First-principles data

a-GaZnO (Ga:Zn = 5:1), O atom (bonded to 2 Ga and 2 Zn; 3.95 Å from the defect) at an O vacancy with one H 2.9 Å away (charge -1; as H on metal; the missing O was bonded to 3 Ga; the metals nearest to the vacant site are Ga at 1.5 Å, Ga at 1.6 Å, Ga at 2.1 Å, Ga at 3.1 Å and Ga at 3.5 Å) by HSE06 on r2SCAN geometries (remark: such values missed their lab check; a learned potential made the glass; metals trap two of the electrons) → ¹⁷O quadrupole coupling constant (C_Q) -3.59 MHz
amorphous phase of In-Ga-Zn-O with 2:3:1 cation stoichiometry, O atom (bonded to 3 In and 1 Zn; 3.69 Å from the defect) at an O vacancy holding one H (charge -1; as H on metal; the missing O was bonded to 1 In, 1 Ga and 1 Zn; nearest metals In at 1.8 Å, Zn at 2.1 Å, Ga at 2.3 Å, In at 3.2 Å and In at 3.3 Å) by LAK on r2SCAN geometries (remark: such values missed their lab check; a learned potential made the glass; it may ionize in a larger cell; metals trap two of the electrons, and in HSE06 such forms are almost never as stable as charge +1; includes a lasting rearrangement of the glass) → ¹⁷O quadrupole coupling constant (C_Q) -3.52 MHz
amorphous InGaZnO4 (cooled at 270 K/ps), O atom (bonded to 4 In; to 4 In and 1 Zn without the defect; 3.99 Å from the defect) at an O vacancy with one H 2.1 Å away (charge -1; as H on metal; the missing O was bonded to 1 Ga and 3 Zn; the metals nearest to the vacant site are Ga at 1.7 Å, Zn at 1.8 Å, Zn at 2.0 Å, Zn at 2.6 Å and Zn at 2.7 Å) by LAK on r2SCAN geometries (remark: such values missed their lab check; a learned potential made the glass; it may ionize in a larger cell; metals trap two of the electrons, and in HSE06 such forms are almost never as stable as charge +1; includes a lasting rearrangement of the glass) → ¹⁷O quadrupole coupling constant (C_Q) 4.55 MHz
amorphous In-Ga-Zn oxide (In:Ga:Zn = 3:1:1), O atom (bonded to 2 In and 1 Ga; 2.77 Å from the defect) at interstitial H (charge -1; as H on metal; nearest metals Zn at 1.6 Å, Ga at 1.8 Å, In at 3.1 Å, In at 3.3 Å and In at 3.3 Å) by LAK on r2SCAN geometries (remark: such values missed their lab check; a learned potential made the glass; usually not the lowest form at this charge) → ¹⁷O quadrupole coupling constant (C_Q) 4.55 MHz
amorphous phase of In-Ga-Zn-O with 3:2:1 cation stoichiometry, O atom (bonded to 2 In and 1 Ga; to 3 In and 1 Ga without the defect; 3.80 Å from the defect) at interstitial H (charge +1; as a hydroxyl; nearest metals In at 2.5 Å, In at 2.5 Å, In at 2.6 Å, In at 3.1 Å and Ga at 3.3 Å) by HSE06 on r2SCAN geometries (remark: such values missed their lab check; a learned potential made the glass) → ¹⁷O quadrupole coupling constant (C_Q) 3.11 MHz
a-InZnO (In:Zn = 2:1), O atom (bonded to 4 In at 2.10 to 2.26 Å), undefected host, quenched structure no. 6 by HSE06 on r2SCAN geometries (remark: such values missed their lab check; a learned potential made the glass) → ¹⁷O quadrupole coupling constant (C_Q) 4.08 MHz
a-InGaO (In:Ga = 2:1), O atom (bonded to 3 In and 1 Ga; 2.59 Å from the defect) at interstitial H (charge +1; as a hydroxyl; nearest metals In at 2.5 Å, In at 2.5 Å, In at 2.6 Å, In at 2.9 Å and Ga at 3.0 Å) by LAK on r2SCAN geometries (remark: such values missed their lab check; a learned potential made the glass) → ¹⁷O quadrupole coupling constant (C_Q) 3.07 MHz
a-InGaO (In:Ga = 1:2), O atom (neighbours Ga at 1.83 Å (which has 4 O), Ga at 1.85 Å (4 O), In at 2.09 Å (6 O); 3.5 Å from the defect) at an O vacancy (charge +2; the missing O was bonded to 1 In and 2 Ga; nearest metals In at 2.4 Å, Ga at 2.5 Å, Ga at 2.6 Å, Ga at 2.8 Å and Ga at 3.2 Å) by DFT (r2SCAN) (remark: such values missed their lab check; a learned potential made the glass; includes a lasting rearrangement of the glass) → ¹⁷O quadrupole coupling constant (C_Q) 5.23 MHz, quadrupolar asymmetry 0.26